DFT results

DFT-r2SCAN predicts that the (100) face of RhAl in Pm$\bar{3}$m (Al atom 1.26 Å below the topmost atom on the Rh-terminated side of a relaxed 17.9 Å thick (1×1) slab, other side Al-terminated, cleaved between planes 1.49 Å apart) (remark: r2SCAN probably overstates the clean faces' magnetism) has a vertical shift from the bulk lattice site (positive towards the vacuum) of 0.08 angstrom, an in-plane displacement from the bulk position of 0.00 angstrom, a net Bader charge of 2.08 e, a nearest Al–Rh separation of 2.455 angstrom and an atomic magnetic moment of 0.00 μB.
r²SCAN+rVV10 predicts that a surface O atom (bonded to Zn and Ga, and to Si of the adsorbate; 0.4 Å below the adsorbate-free surface's top heavy atom) beside reacted SiHCl3 (split into Cl2HSi (on O) and Cl (on Ga)) on amorphous InGaZnO$_{4}$ surface with OH at an areal density of 6.9 nm⁻² (adsorbed at an areal density of 0.86/nm²) (remark: one small patch, and a learned potential made the glass; the surface is metastable, as it has a lower form; other products may be lower) has an oxygen–zinc bond length of 1.95 angstrom, an oxygen–gallium bond length of 2.09 angstrom and an O–Si bond length to the adsorbate of 1.60 angstrom.
r²SCAN+rVV10 gives amorphous HfO$_{2}$ with an initial OH density of 6.7 × 10¹⁴ cm⁻², after adsorbing 5.0 × 10¹⁴ HCl cm⁻² (lateral cell area of 1.20 nm²) (remark: a rebuilt layer, which a real surface needn't reach; one patch of a glass that a learned potential made) a ⟨q$_{Bader}$⟩ before modification, surface O sites taking up 1 added H of -1.31 e, a mean QTAIM (Bader) atomic charge of surface O in the modified surface, 1 added H attached of -1.28 e, an initial mean bond distance to back-bonded Hf neighbors, intact bonds, for surface O that takes up 1 added H of 2.162 angstrom and a mean interatomic distance along intact O–Hf back bonds in the modified surface, for surface O binding 1 added H of 2.273 angstrom.
DFT-r2SCAN predicts that a C interstitial in beta-Ga$_{2}$O$_{3}$ (charge +2, C1 symmetry, local vibrational mode: the 2nd highest of 3, mainly a stretch of O-C) has a KE(defect C)/KE(mode) of 0.69 and a mode kinetic energy fraction on O at 1.31 Å from the defect's C of 0.29.